At the r2SCAN level, an ordered alloy with Sc substituting for 1 of 4 Ga atoms in gallium mononitride in P63mc (wurtzite structure, neutral Ga3ScN4 cell of symmetry P3m1, Sc fills whole (0001) planes) (remark: a metastable form, as the cell has a lower one with no load; good to about 1 Å³) shows a volume change per Sc atom relative to the pure host of 5.9 Å^3.